Crystal, Symmetry, Case, Functional, Result
RuSn2, No. 140, -, DFT-PBEsol, D(E) averaged from about 0.4 eV below to about 0.4 eV above E_F 0.680 states/eV per atom
PuGaSn, No. 191, (1+1) SL, vdW-DF-cx, D(E) averaged from about 0.4 eV below to about 0.4 eV above E_F 1.845 states/eV per atom; spin polarization ratio near the Fermi energy 72.11 %; largest atomic spin magnetic moment 5.316 μB